DFT results

Q: What does r2SCAN+rVV10 give for CdTe?
A: The dn_avg/dP is -8.49 10⁻³ per GPa, the maximum stress-optic constant C is 51.96 per TPa, the maximum acousto-optic figure of merit M_2 for longitudinal waves is 23.80 10⁻¹⁵ s³/kg and the highest value of the Brillouin figure n⁷p²/(ρv) is 7.9 10⁻⁹ m² s/kg.

Task: estimate the r2SCAN+rVV10 result for BCl₄Cu in P4̄2c.
Answer: dn_avg/dP 27.26 10⁻³ per GPa, maximum stress-optic constant C 28.29 per TPa, maximum acousto-optic figure of merit M_2 for longitudinal waves 18.65 10⁻¹⁵ s³/kg and highest value of the Brillouin figure n⁷p²/(ρv) 382 10⁻⁹ m² s/kg